Computed values

r2SCAN+rVV10 run on ZrHf₃C₂N₂ (Pmm2), neutral hafnium vacancy (site 3 of 3), 32-atom cell, from the pure elements (remark: doubtful: it includes the strain energy of another functional's geometry) finished: E_f = 4.8 eV